According to optPBE-vdW, C4N5Se3 (P-1) (on the lattice of C4N5S3) has a density of states within about 0.4 eV of the Fermi level of 0.186 states/eV per atom.

At the HSE12 level, MnCu₅Al (P4/mmm, no. 123) (remark: not the ground state) shows a density of states within about 0.4 eV of the Fermi level of 0.259 states/eV per atom and a largest spin moment on one atom of 4.482 μB.

At the PBEsol level, Cu₃CdO₄ (R-3m, no. 166) shows a density of states within about 0.4 eV of the Fermi level of 0.673 states/eV per atom.

According to mTASK, Cu3IrIn8 (Pm-3m) (at 3 GPa) (remark: doubtful) has a density of states within about 0.4 eV of the Fermi level of 0.357 states/eV per atom.

According to r2SCAN, TiNb₂AlC₂ (P6₃/mmc, no. 194) (lattice parameters set to TiMo₂AlC₂ values) has a density of states within about 0.4 eV of the Fermi level of 0.250 states/eV per atom, a shear modulus (Hill average) of 176.8 GPa, a Young's modulus (Hill average) of 437.6 GPa, an elastic constant C11 of 513.0 GPa, an elastic constant C12 of 158.8 GPa and an elastic constant C13 of 176.2 GPa.

At the PBEsol level, Fe2Co3Zn (P-3m1) shows a density of states within about 0.4 eV of the Fermi level of 0.589 states/eV per atom, a spin polarisation near the Fermi level of -23.46 % and a largest spin moment on one atom of 2.678 μB.

According to AM05, WCoGe (Pnma, no. 62) has a density of states within about 0.4 eV of the Fermi level of 0.701 states/eV per atom.

At the OFR2 level, Cr₃W₆Re₂ (C2/m, no. 12) shows a density of states within about 0.4 eV of the Fermi level of 0.832 states/eV per atom.

According to LDA, Hf₃Zr₂Se₇Te₃ (P3m1, no. 156) has a density of states within about 0.4 eV of the Fermi level of 0.247 states/eV per atom.

According to HSE06+D3(BJ), TiWS₂Se₂ (P-3m1, no. 164) (+0.5% equibiaxial strain in (0001)) has a density of states within about 0.4 eV of the Fermi level of 0.151 states/eV per atom, an energy relative to the unstrained cell of 0.735 meV/atom and a mean in-plane stress, positive in tension of 1.268 GPa.

According to PBEsol, PbV₅Ge₆ (C222, no. 21) (lattice parameters set to PbSi₅Ge₆ values) has a density of states within about 0.4 eV of the Fermi level of 1.141 states/eV per atom, a spin polarisation near the Fermi level of 30.49 % and a largest spin moment on one atom of 1.907 μB.

At the HSE06 level, Sr₃CoBi₂O₉ (P-3m1, no. 164) shows a density of states within about 0.4 eV of the Fermi level of 0.182 states/eV per atom, a spin polarisation near the Fermi level of -52.74 % and a largest spin moment on one atom of 2.656 μB.

According to r2SCAN, IrPt₁₂Ga₃ (P4/mmm, no. 123) has a density of states within about 0.4 eV of the Fermi level of 0.820 states/eV per atom.

At the r2SCAN level, Mg3NbIr4 (I4/mmm) shows a density of states within about 0.4 eV of the Fermi level of 0.246 states/eV per atom and an energy relative to the P4/mmm order of 24.20 meV/atom.

According to rev-vdW-DF2, Zr₂STe₃ (P-3m1, no. 164) has a density of states within about 0.4 eV of the Fermi level of 0.303 states/eV per atom.

According to r²SCAN+rVV10, CoPd₃Au₂Sn₈ (Pm, no. 6) has a density of states within about 0.4 eV of the Fermi level of 0.384 states/eV per atom.